With DFT (r2SCAN), we obtain for tetragonal Nb$_5$Se$_4$ [I4/m] (+0.75% shear, axes [001] and [100]) a ⟨d$_{NN}$⟩ of 2.639 Å, a shortest Nb–neighbor distance in the first coordination shell of 2.612 Å and a maximum first-shell bond length around niobium of 2.889 Å.
With DFT (PBEsol), we obtain for tetragonal Co$_2$FePd [P4/nmm] a polycrystalline longitudinal elastic wave velocity v$_l$ of 5.851 km/s, a S-wave velocity of the polycrystalline material of 3.024 km/s and an elastic-constant Debye temperature T$_D$ of 442.3 K.
Calculations on trigonal Hf$_2$TiSSe$_5$ [P3m1] (biaxially strained by +1.5% in the (0001) plane) with LDA+SOC yield a near-Fermi-level density of states (DOS, window half-width ≈ 0.2 eV) of 0.160 states/eV per atom.
With DFT (PBEsol), we obtain for rhombohedral RuCo$_3$GeSi$_3$ [R3] (biaxially strained by -2% in the (0001) plane) a magnetic moment of 0.11 μB/atom.
Calculations on monoclinic Bi$_5$GeS$_5$ [C2/m] with DFT (r2SCAN) yield a theoretical band gap of 0.00 eV.
Calculations on monoclinic Ag$_2$HgSiS$_2$Se$_2$ [C2] with PET-MAD-S 1.6 (machine-learned potential) yield a bulk modulus of 47 GPa.
With LDA (VWN), we obtain for PdAu6Sn [I4/mmm] a near-Fermi-level density of states (DOS, window half-width ≈ 0.2 eV) of 0.270 states/eV per atom.
With DFT (r2SCAN), we obtain for tetragonal HfTi$_2$Zn$_3$ [P4/mmm] a polycrystalline shear modulus in the Voigt-Reuss-Hill approximation of 53.77 GPa, a Hill Young's modulus E$_H$ of 141.0 GPa, a C$_{11}$ of 151.4 GPa, a C$_{12}$ of 109.4 GPa, a C$_{13}$ of 110.9 GPa and a C$_{33}$ of 153.1 GPa.